Calculated properties

PBEsol predicts that B2NP (Pmn21) has a B_0 of 228 GPa.

HSE06 predicts that GaVO4 (I-4) has a calculated smallest direct gap of 5.477 eV.

HSE06 gives LaAgOS (Cmme) (in the LaAuOS lattice) a calculated smallest direct gap of 2.703 eV.

HSE06 predicts that IrPt₂Sn (P4/mmm) (remark: without LO-TO splitting) has an ω_max(Γ) of 194 1/cm.

HSE06 predicts that CaNi₂Cd (R-3m) has a cell volume per atom of 19.6 Å^3/atom.

WC gives KRb₃Pt₂H₄ (P-4m2) (under uniaxial strain of -2.4% in the [100] direction, other dimensions fixed) a ΔE vs. the undeformed cell of 1.712 meV atom⁻¹ and a uniaxial tensile stress (negative in compression) of -0.940 GPa.

SevenNet-0 (machine-learned potential) predicts that Ag₂NaNbSe₄ (I-42m) (in the K₂NaNbSe₄ lattice) has a minimum optical phonon frequency ω_min at the Γ point (imaginary modes negative) of -69.86 1/cm.

HSE06 predicts that GaAl₆P₄As₃ (R3m) ((11-20) biaxial strain, ε = -1%) has a calculated smallest direct gap of 2.439 eV.

BEEF-vdW gives Hf₂ZrSnSe₈ (C2/m) (remark: doubtful: it includes the strain energy of another functional's geometry) a formation energy per atom of -1.03 eV per atom.

rVV10 gives CoAsS₄ (C2/m) (remark: without LO-TO splitting) an ω_max(Γ) of 355 1/cm.

r2SCAN gives ScAgSn (Amm2) a DOS near E_F (about ±0.4 eV) of 0.545 states/eV per atom and a maximum zone-centre vibrational frequency of the computational cell of 221.3 1/cm.

r²SCAN+D3(BJ) gives Au₂SnBr₆ (R-3) (at p = 4 GPa) a minimum optical phonon frequency ω_min at the Γ point (imaginary modes negative) of 36.53 1/cm.

HSE06 predicts that VRuCu2 (P4/mmm) has a B_0 of 207 GPa.

rev-vdW-DF2 predicts that ordered Ta₀.₇₅Nb₀.₂₅N (P-6m2) has a DOS near E_F (about ±0.2 eV) of 0.051 states/eV per atom.

WC predicts that GeHfO4 (P21/c) (remark: doubtful: it includes the strain energy of another functional's geometry) has a formation energy per atom of -2.57 eV per atom.

HSE06 gives CaMg₂Pt₂ (I4/mmm) a formation energy per atom of -0.85 eV per atom.